Computed values

Task: estimate the RPBE result for Ti-doped Σ11 (332)[1-10] symmetric tilt grain boundary in fcc Cu (areal solute density 1/1.20 nm⁻²) (remark: only its sign in r2SCAN was checked against measurements).
Answer: Rice-Wang change in cleavage work per impurity atom (negative when embrittling), impurity at its minimum-energy site on either cleaved surface 0.07 eV

Task: estimate the RPBE result for Ge at the Σ5 (210)[001] symmetric tilt grain boundary in bcc Mo (one solute atom per 0.89 nm²) (remark: only its sign in r2SCAN was checked against measurements).
Answer: Rice-Wang change in cleavage work per impurity atom (negative when embrittling), impurity at its minimum-energy site on either cleaved surface -1.21 eV

Q: What does RPBE give for Cl at the (11-22)[1-100] symmetric tilt grain boundary in hcp Ru (one solute atom per 0.95 nm²) (remark: only its sign in r2SCAN was checked against measurements)?
A: The ΔW_sep per solute atom (Rice-Wang), as-cleaved solute site, negative for embrittlement is -4.72 eV.